DFT results

Cu3ZnNi4O12 (Im-3)
functional: r2SCAN+U
electrons per atom (filled shells, Cu 3d): 9.1
band centre from the Fermi level (filled shells, Cu 3d): -4.22 eV
electrons per atom (filled shells, Zn 3d): 10
band centre from the Fermi level (filled shells, Zn 3d): -5.52 eV
electrons per atom (filled shells, Ni 3d): 8.0
band centre from the Fermi level (filled shells, Ni 3d): -3.83 eV